Computed values

According to hybrid DFT (HSE06), Ir on Al's site in alpha-Al2O3 (R-3c) (charge -1, spin 1/2, about C1 symmetry, nucleus: O with 3 Al at 1.82 to 2.01 Å and 1 Ir at 2.08 Å, 2.08 Å from the atom with the most spin) has a ¹⁷O principal hyperfine coupling constant (smallest in magnitude) of -7.52 MHz, a ¹⁷O principal hyperfine coupling constant (middle by magnitude) of -7.54 MHz, a principal component of A(¹⁷O) with the largest absolute value of -13.1 MHz and a core contribution to the ¹⁷O Fermi contact term of 0.61 MHz. At the hybrid DFT (HSE06) level, the Lu_Hf-Cuᵢ complex in baddeleyite-type HfO₂ (charge +1, spin 1/2, about C1 symmetry, nucleus: O with 1 Cu at 1.91 Å, 2 Hf at 2.11 to 2.18 Å and 1 Lu at 2.25 Å, 1.91 Å from the atom with the most spin) shows a ¹⁷O principal hyperfine coupling constant (smallest in magnitude) of -23.0 MHz, a ¹⁷O principal hyperfine coupling constant (middle by magnitude) of -23.2 MHz, a principal component of A(¹⁷O) with the largest absolute value of -72.3 MHz and a core contribution to the ¹⁷O Fermi contact term of 13.0 MHz. At the hybrid DFT (HSE06) level, the Mg_Ga-Zn_Ga complex in monoclinic Ga₂O₃ (charge 0, spin 1, on the Ga site with 4 O at a mean 1.84 Å and the Ga site with 6 O at a mean 2.00 Å, about C1 symmetry, nucleus: O with 1 Ga at 1.89 Å, 1 Zn at 1.98 Å and 1 Mg at 2.07 Å, with the most spin) (remark: the ground state is unsure) shows a ¹⁷O principal hyperfine coupling constant (smallest in magnitude) of 30.9 MHz, a ¹⁷O principal hyperfine coupling constant (middle by magnitude) of 31.7 MHz, a principal component of A(¹⁷O) with the largest absolute value of -152 MHz and a core contribution to the ¹⁷O Fermi contact term of 52.1 MHz. According to hybrid DFT (HSE06), Cu on Zn's site next to Sn on Zn's site in wurtzite ZnO (P63mc) (charge +2, spin 1/2, about C1 symmetry, nucleus: O with 1 Sn at 1.95 Å, 2 Zn at 2.04 Å and 1 Cu at 2.30 Å, 2.3 Å from the atom with the most spin) has a ¹⁷O principal hyperfine coupling constant (smallest in magnitude) of 1.37 MHz, a ¹⁷O principal hyperfine coupling constant (middle by magnitude) of 2.84 MHz, a principal component of A(¹⁷O) with the largest absolute value of 3.61 MHz and a core contribution to the ¹⁷O Fermi contact term of 0.16 MHz.